Simulation summary

L12 FePd3 (space group No. 221), at 7.5 GPa by WC => total magnetic moment per atom 1.06 Bohr magnetons per atom; vs measured: FePd3 (Cu3Au type, Pm-3m) at ambient pressure: saturation moment per atom = 1 μB (approximate value)